First-principles data

1. (001) SrPdPt surface (space group Imma, #74), top layer 2 Pd, then Sr: r2SCAN work function 3.9 eV